crystal	system	method	remark	result
methylated a-SiO2 slab modeling SiOCH, bearing 2.8 Si-CH3 groups and 1.4 OH groups per nm²	reaction O-H* + WF6 → O-WF5* + HF, in-plane cell area 1.45 nm², pressure of the gas 10 Pa	transition-state theory on HSE06-D3(BJ)//r2SCAN+rVV10	r2SCAN+rVV10 missed its lab check on sticking probabilities; one patch of a glass that a learned potential made; the slab may have a lower form	Arrhenius activation energy of the surface reaction starting from the adsorbed state at 250 °C 0.92 eV; lg(k/s⁻¹) for the reaction starting from the adsorbed state, 250 °C 2.3; lg(k_rev/s⁻¹), T = 250 °C 2.9; lg of the reactive collision probability at the surface at 250 °C -8.8
amorphous HfO2 with 6.7 OH per nm²	reaction O-H* + AlMe2(OiPr) → O-AlMe2* + iPrOH (AlMe2(OiPr) = isopropoxodimethylaluminium), 1.19 nm² cell, gas at 10 Pa	transition-state theory on optB88-vdW//r2SCAN+rVV10	r2SCAN+rVV10 missed its lab check on sticking probabilities; includes a rearrangement of the surface; one patch of a glass that a learned potential made	Arrhenius activation energy of the surface reaction starting from the adsorbed state at 250 °C 0.35 eV; lg(k/s⁻¹) for the reaction starting from the adsorbed state, 250 °C 9.5
amorphous Al2O3 with 7.2 OH/nm²	reaction [C6H5S]* + MoCl5 → Cl* + [C6H5S]MoCl4 at a full inhibitor layer of benzenethiol (bound by PhSH + OH* → C6H5S* + H2O; 2.7 per nm²), less one molecule per cell,, in-plane cell area 1.11 nm², pressure of the gas 10 Pa	transition-state theory on r2SCAN+rVV10	not checked against measurements; an unconfirmed saddle; one patch of a glass that a learned potential made; the slab has a lower form; with estimated vibrations	Arrhenius activation energy of the surface reaction starting from the adsorbed state at 400 °C 0.62 eV; log₁₀ of the Arrhenius prefactor for the surface reaction starting from the adsorbed state, in s⁻¹, at 400 °C 13.2; lg(k/s⁻¹) for the reaction starting from the adsorbed state, 400 °C 8.6; lg(k_rev/s⁻¹), T = 400 °C 9.4; lg of the reactive collision probability at the surface at 400 °C 0.0
clean tungsten (110) surface	reaction Si2Cl6 → Si2Cl5* + Cl* at a full inhibitor layer of butanethiol (bound by BuSH → C4H9* + S* + ½ H2; 2.7 per nm²), in-plane cell area 1.48 nm², pressure of the gas 10 Pa	transition-state theory on r2SCAN+rVV10	not checked against measurements; an unconfirmed saddle; with estimated vibrations	Arrhenius activation energy of the surface reaction starting from the adsorbed state at 400 °C 1.07 eV; log₁₀ of the Arrhenius prefactor for the surface reaction starting from the adsorbed state, in s⁻¹, at 400 °C 12.4; lg(k/s⁻¹) for the reaction starting from the adsorbed state, 400 °C 4.4; lg(k_rev/s⁻¹), T = 400 °C 7.9; log10 of forward reaction events per site per second at 400 °C, disregarding the reverse reaction -4.5
clean TiN(100) surface	reaction MoO2Cl2 → MoO2Cl* + Cl* at a full inhibitor layer of trichloro(propyl)silane (bound by Si(nPr)Cl3 → SiC3H7Cl2* + Cl*; 1.7 per nm²), less one molecule per cell,, in-plane cell area 1.78 nm², pressure of the gas 10 Pa	transition-state theory on optB88-vdW//r2SCAN+rVV10	not checked against measurements; its electronic state is in doubt; with estimated vibrations	Arrhenius activation energy of the surface reaction starting from the adsorbed state at 400 °C 1.11 eV; lg(k/s⁻¹) for the reaction starting from the adsorbed state, 400 °C 4.9; lg(k_rev/s⁻¹), T = 400 °C 11.0; log10 of forward reaction events per site per second at 400 °C, disregarding the reverse reaction 4.1
bare Ru(0001)	reaction Hf(NMe2)4 → C8H23HfN4* + H* (by C-H scission; Hf(NMe2)4 = tetrakis(dimethylamido)hafnium) at a full inhibitor layer of iodoethane (bound by EtI → C2H4* + I* + ½ H2; 2.5 per nm²), 1.57 nm² cell, gas at 10 Pa	transition-state theory on rev-vdW-DF2//r2SCAN+rVV10	not checked against measurements; with estimated vibrations	Arrhenius activation energy of the surface reaction starting from the adsorbed state at 250 °C 0.62 eV; lg(k/s⁻¹) for the reaction starting from the adsorbed state, 250 °C 2.7; lg(k_rev/s⁻¹), T = 250 °C 10.8; lg of the reactive collision probability at the surface at 250 °C -9.7
amorphous Si3N4 with 4.3 NH2 and 4.3 NH per nm²	reaction GeH4 → GeH3* + H* (with the H going to the surface's N, opening one of the surface's Si-N bonds), 1.16 nm² cell, gas at 10 Pa	transition-state theory on rev-vdW-DF2//r2SCAN+rVV10	this method missed its lab check on sticking probabilities; its edge-sharing tetrahedra may be unusually reactive; one patch of a glass that a learned potential made; the slab has a lower form	Arrhenius activation energy of the surface reaction starting from the adsorbed state at 250 °C 0.98 eV; lg(k/s⁻¹) for the reaction starting from the adsorbed state, 250 °C 2.7; lg(k_rev/s⁻¹), T = 250 °C 6.8; log10 of forward reaction events per site per second at 250 °C, disregarding the reverse reaction -5.6